Simulation summary

| compound | symmetry | case | theory | a-axis length [Å] | c lattice constant [Å] | calculated density [g/cm^3] | mean nearest-neighbour (NN) spacing [Å] | In-site bond distance averaged over the first neighbor shell [Å] |
|---|---|---|---|---|---|---|---|---|
| In4BN4As | R3m | at a pressure of 1 GPa | r2SCAN meta-GGA | 3.273 | 51.08 | 6.317 | 2.013 | 2.111 |